## SiGe [P3m1], at 2 GPa
DFT (PBE) results
lattice constant a: 3.929 Å
lattice constant c: 12.89 Å
density: 3.884 g/cm³
mean distance to the nearest neighbour: 2.388 Å
shortest distance from Ge to its first shell of neighbours: 2.406 Å
longest distance from Ge to its first shell of neighbours: 2.479 Å

## TaBiO2Se2 [P3m1]
DFT-LDA results
density of states within about 0.2 eV of the Fermi level: 0.747 states/eV per atom

## tetragonal CaTiO3 [I4/mcm], +1.5% uniaxial strain along [100]
DFT (PBE) results
calculated band gap: 2.3 eV
experimental value: unstrained CaTiO3 (perovskite, Pnma): band gap 3.56 eV

## Mo3Ta3C4Si2 [P-3m1]
r²SCAN+rVV10 results
density of states within about 0.4 eV of the Fermi level: 0.511 states/eV per atom

## Al4Ni2NbTa [Cm], ε_biax = +0.75% in the (001) plane
DFT (PBEsol) results
longest distance from Ni to its first shell of neighbours: 2.889 Å
strain normal to the (001) plane: -0.997 %

## Al2InPAs2 [I-4m2], at a pressure of 0.5 GPa
PW91 results
electron effective mass: 0.09 electron masses

## TiAgCoAl [Pmmm]
PET-OMat-S (machine-learned potential) results
bulk modulus: 133 GPa

## MoWS4 [P-6m2]
PBE+D3(BJ) results
electron effective mass: 0.55 electron masses

## Al2PSb [P4/mmm]
DFT (PBEsol) results
density of states within about 0.2 eV of the Fermi level: 0.476 states/eV per atom
mean Fermi velocity: 6.151 10⁵ m/s

## L12 FeNi3, ε_biax = -3% in the (001) plane
MEAM (force field) results
energy relative to the unstrained cell: 20.21 meV/atom
mean in-plane stress, positive in tension: -9.996 GPa

## BiSe [P63mc]
vdW-DF-C09 results
density of states within about 0.2 eV of the Fermi level: 0.718 states/eV per atom
energy relative to the P-3m1 structure: 349.0 meV/atom

## KRbH4N2 [Pm], [100] axis strained uniaxially by -0.75%
r2SCAN meta-GGA results
energy relative to the unstrained cell: 0.119 meV/atom
uniaxial stress, positive in tension: -0.194 GPa